First-principles data

Task: estimate the PET-MAD-S 1.6 (machine-learned potential) result for Ca3SiO (Imma) (-3.6% uniaxial deformation along [010], cell otherwise fixed) (remark: without LO-TO splitting).
Answer: maximum zone-center phonon frequency (no LO-TO splitting) 464 cm⁻¹

Q: What does r²SCAN give for GaZn2Sc (P4/mmm)?
A: The basal-plane ρ_e-ph at 300 K is 16.63 micro-ohm cm, the phonon-limited resistivity along the c axis at 300 K is 15.40 micro-ohm cm, the λ_ep is 0.530 and the electron mean free path at 300 K is 6.238 nm.

Task: estimate the r²SCAN result for Zr2Ag (Immm).
Answer: D(E) averaged from about 0.4 eV below to about 0.4 eV above E_F 0.683 states/eV per atom and frequency of the highest optical mode at Γ in the computed cell 210.3 cm⁻¹

Q: What does MACE-MPA-0 (machine-learned potential) give for MgSr2BaSi2O8 (P-3m1)?
A: The mean atomic volume is 14 Å³ per atom.

Task: estimate the SCAN result for ZnCu2GeSe3Te (Cm) (remark: doubtful: it includes the strain energy of another functional's geometry).
Answer: formation energy -0.3 eV per atom

Task: estimate the GGA-PBEsol result for InAu6Mg (P-6m2).
Answer: softest optical mode frequency at q = 0 (negative if unstable) 51.84 cm⁻¹, basal-plane ρ_e-ph at 300 K 10.51 micro-ohm cm, phonon-limited resistivity along the c axis at 300 K 6.778 micro-ohm cm, λ_ep 0.359 and electron mean free path at 300 K 13.06 nm

Task: estimate the PET-OMat-S+D3(BJ) (machine-learned potential) result for In2CdGeSbAs3 (Cm).
Answer: mean atomic volume 28 Å³ per atom

Q: What does GGA-PBEsol give for ordered Cs1.25K0.75S0.5Se0.5 (Cm) (+2.4% uniaxial deformation along [100], cell otherwise fixed)?
A: The computed electronic band gap is 1.9 eV.

Q: What does WC give for Ti3Ir2CoAl3 (P-62m)?
A: The computed electronic band gap is 0.0 eV.

Task: estimate the LDA result for ordered Sc0.8In0.2N (I4/m).
Answer: computed electronic band gap 0.9 eV

Task: estimate the LDA result for ordered Ba0.5Sr0.5ICl (R3m).
Answer: average electron effective mass 0.32 m0

Q: What does optPBE-vdW give for Ba2MgInAu4Zn4 (C2/m)?
A: The D(E) averaged from about 0.4 eV below to about 0.4 eV above E_F is 0.449 states/eV per atom.